| compound | space group | system | theory | result |
|---|---|---|---|---|
| Ga2 O5 Ti1 | Cmcm | - | revTPSS | median energy of the optical transitions 7.035 eV |
| Ba1 Hg1 K1 Sb1 | P-43m | - | HSE06 | median energy of the optical transitions 2.389 eV |
| Br3 I3 K2 S1 | Fmm2 | - | GGA-PBEsol | median energy of the optical transitions 2.546 eV |
| SrCuSF | P4/nmm | - | MS2 | median energy of the optical transitions 6.654 eV |
| MgAl2O4 spinel | Fd-3m | +1.5% uniaxial strain along [111] | r²SCAN+D3(BJ) | median energy of the optical transitions 13.89 eV; energy relative to the unstrained cell 2.355 meV/atom; uniaxial stress, positive in tension 5.676 GPa |
| In2 O4 Zn1 | Cmcm | - | GGA-PBEsol | median energy of the optical transitions 6.603 eV |
| Cl3 Y1 | Pmmn | - | rev-vdW-DF2 | median energy of the optical transitions 7.990 eV |
| Br2 Ga1 | C2/m | at 6 GPa | r²SCAN+rVV10 | median energy of the optical transitions 7.049 eV |
| H5 In1 Mg1 | Immm | - | GGA-PBEsol | median energy of the optical transitions 5.111 eV; hole mass (harmonic mean over directions) 0.577 m_e |
| Xe | Im-3m | - | rVV10 | median energy of the optical transitions 9.479 eV |
| ordered Mg0.2Cd0.4Zn0.4O | I-4m2 | -1.6% biaxial strain in the (001) plane | GGA-PBEsol | median energy of the optical transitions 3.987 eV; energy relative to the unstrained cell 1.729 meV/atom; mean in-plane stress, positive in tension -1.310 GPa |
| Cs1 I3 Pb1 | Cmcm | - | mTASK | median energy of the optical transitions 6.341 eV |
| ordered GaP0.5As0.375Sb0.125 | P3m1 | - | r²SCAN | median energy of the optical transitions 4.369 eV |
| Ba2 O1 Te1 | P4/nmm | -1% biaxial strain in the (001) plane | rSCAN | median energy of the optical transitions 5.861 eV |
| Hf2 O6 Pb1 Sr1 | Imm2 | +1.5% biaxial strain in the (100) plane | GGA-PBEsol | median energy of the optical transitions 6.662 eV; energy relative to the unstrained cell 5.921 meV/atom; mean in-plane stress, positive in tension 4.790 GPa |
| CaMgGe | P-62m | +0.8% uniaxial strain along [0001] | r²SCAN | median energy of the optical transitions 2.324 eV; energy relative to the unstrained cell 0.388 meV/atom; uniaxial stress, positive in tension 0.784 GPa |
| F8 Sn1 Sr2 | C2/m | - | r²SCAN | median energy of the optical transitions 14.24 eV |
| I3 Tl1 Zn1 | C2/m | - | rev-vdW-DF2 | median energy of the optical transitions 5.007 eV; hole mass (harmonic mean over directions) 0.861 m_e |
| Br1 Cl3 Fr3 K1 | Amm2 | - | r²SCAN+rVV10 | median energy of the optical transitions 10.69 eV |
| Ba1 O3 Si1 | P212121 | +2.4% biaxial strain in the (001) plane | r²SCAN | median energy of the optical transitions 11.80 eV; mean in-plane stress, positive in tension 3.038 GPa |
| reidite (ZrSiO4) | I41/a | - | r²SCAN | median energy of the optical transitions 9.847 eV |
| SrCrO4 | Pnma | - | SG4 | median energy of the optical transitions 5.868 eV |
| β-MoSi2 | P6222 | -0.5% uniaxial strain along [11-20] | GGA-PBEsol | median energy of the optical transitions 2.990 eV; energy relative to the unstrained cell 0.439 meV/atom; uniaxial stress, positive in tension -1.998 GPa |
| SrTaNO2 | Pmc21 | - | r²SCAN | median energy of the optical transitions 6.450 eV |
| Cl3 Co1 | P-31m | - | rev-vdW-DF2 | median energy of the optical transitions 3.177 eV; energy relative to the C2/m structure 4.90 meV/atom |
| As2 Ba1 Zn2 | P-3m1 | -1% biaxial strain in the (0001) plane | r²SCAN | median energy of the optical transitions 3.611 eV; energy relative to the unstrained cell 1.819 meV/atom; mean in-plane stress, positive in tension -1.252 GPa |
| Ge1 K2 Pb1 Sn1 Te4 | Cm | - | mBEEF | median energy of the optical transitions 3.259 eV |
| As1 In1 Se1 Zn1 | R3m | +1.5% biaxial strain in the (0001) plane | GGA-PBEsol | median energy of the optical transitions 3.272 eV; energy relative to the unstrained cell 3.858 meV/atom; mean in-plane stress, positive in tension 1.653 GPa |
| Ba3 Cd1 O4 | Amm2 | - | GGA-PBEsol | median energy of the optical transitions 6.169 eV |
| Se3 Y2 | P-3m1 | +1.5% shear strain between [1-100] and [0001] | G0W0+BSE | median energy of the optical transitions 4.804 eV |
| Bi2 K1 Nb1 O6 | R3 | - | TASK | median energy of the optical transitions 7.168 eV |
| Pb2GeO4 | I4/mmm | on the lattice of Ca2GeO4 | r²SCAN | median energy of the optical transitions 6.907 eV |